{"formula": "ordered Hf₀.₂₅Ti₀.₇₅", "sg": "P6/mmm", "xc": "DFT-r2SCAN", "shear modulus G [GPa]": 63, "tensile modulus [GPa]": 158}